Calculated properties

- amorphous tin-germanium-selenium (14 at.% Sn, 28 at.% Ge and 58 at.% Se): r²SCAN with HSE06's shift (remark: a learned potential made the glass) real part of the refractive index at 1550 nm 3.004
- amorphous germanium-selenium-sulfur (26 at.% Ge, 56 at.% Se and 18 at.% S): r²SCAN with HSE06's shift (remark: a learned potential made the glass) real part of the refractive index at 1550 nm 2.301
- amorphous germanium-antimony-tellurium (28 at.% Ge, 34 at.% Sb and 38 at.% Te): r²SCAN with HSE06's shift (remark: a learned potential made the glass) real part of the refractive index at 1550 nm 5.272
- amorphous arsenic-tellurium-selenium (31 at.% As, 29 at.% Te and 40 at.% Se): r²SCAN with HSE06's shift (remark: a learned potential made the glass) real part of the refractive index at 1550 nm 3.425
- amorphous As28Se57Te15: r²SCAN with HSE06's shift (remark: a learned potential made the glass) real part of the refractive index at 1550 nm 3.092
- amorphous As40Ge18Se42: r²SCAN with HSE06's shift (remark: a learned potential made the glass) real part of the refractive index at 1550 nm 3.094
- amorphous germanium-antimony-tellurium (32 at.% Ge, 15 at.% Sb and 53 at.% Te): r²SCAN with HSE06's shift (remark: a learned potential made the glass) real part of the refractive index at 1550 nm 4.809
- amorphous germanium-tellurium-selenium-sulfur (24 at.% Ge, 27 at.% Te, 29 at.% Se and 20 at.% S): r²SCAN with HSE06's shift (remark: a learned potential made the glass) real part of the refractive index at 1550 nm 2.792
- amorphous Sb34Ga19Te47: r²SCAN with HSE06's shift (remark: a learned potential made the glass) real part of the refractive index at 1550 nm 4.705
- amorphous germanium-antimony-tellurium-selenium (22 at.% Ge, 18 at.% Sb, 45 at.% Te and 15 at.% Se): r²SCAN with HSE06's shift (remark: a learned potential made the glass) real part of the refractive index at 1550 nm 4.268
- amorphous indium-germanium-selenium-sulfur (16 at.% In, 18 at.% Ge, 37 at.% Se and 29 at.% S): r²SCAN with HSE06's shift (remark: a learned potential made the glass) real part of the refractive index at 1550 nm 2.435
- amorphous germanium-arsenic-selenium (31 at.% Ge, 19 at.% As and 50 at.% Se): r²SCAN with HSE06's shift (remark: a learned potential made the glass) real part of the refractive index at 1550 nm 3.092
- amorphous gallium-germanium-tellurium (19 at.% Ga, 24 at.% Ge and 57 at.% Te): r²SCAN with HSE06's shift (remark: a learned potential made the glass) real part of the refractive index at 1550 nm 3.974
- amorphous germanium-tellurium-selenium (6 at.% Ge, 83 at.% Te and 11 at.% Se): r²SCAN with HSE06's shift (remark: a learned potential made the glass) real part of the refractive index at 1550 nm 4.579
- amorphous Ge24As7Se40Te29: r²SCAN with HSE06's shift (remark: a learned potential made the glass) real part of the refractive index at 1550 nm 3.141
- amorphous Si50Te50: r²SCAN with HSE06's shift (remark: a learned potential made the glass) real part of the refractive index at 1550 nm 3.179
- amorphous germanium-tellurium-sulfur (26 at.% Ge, 16 at.% Te and 58 at.% S): r²SCAN with HSE06's shift (remark: a learned potential made the glass) real part of the refractive index at 1550 nm 2.363
- amorphous Sb5Se87Te8: r²SCAN with HSE06's shift (remark: a learned potential made the glass) real part of the refractive index at 1550 nm 3.248
- amorphous Si6Se94: r²SCAN with HSE06's shift (remark: a learned potential made the glass) real part of the refractive index at 1550 nm 2.575
- amorphous germanium-tellurium-selenium (29 at.% Ge, 6 at.% Te and 65 at.% Se): r²SCAN with HSE06's shift (remark: a learned potential made the glass) real part of the refractive index at 1550 nm 2.588
- amorphous germanium-tellurium-sulfur (18 at.% Ge, 47 at.% Te and 35 at.% S): r²SCAN with HSE06's shift (remark: a learned potential made the glass) real part of the refractive index at 1550 nm 3.481
- amorphous germanium-arsenic-antimony-tellurium (22 at.% Ge, 11 at.% As, 5 at.% Sb and 62 at.% Te): r²SCAN with HSE06's shift (remark: a learned potential made the glass) real part of the refractive index at 1550 nm 4.326
- amorphous Ge28As23Te30Se19: r²SCAN with HSE06's shift (remark: a learned potential made the glass) real part of the refractive index at 1550 nm 3.903
- amorphous germanium-antimony-selenium (33 at.% Ge, 20 at.% Sb and 47 at.% Se): r²SCAN with HSE06's shift (remark: a learned potential made the glass) real part of the refractive index at 1550 nm 3.877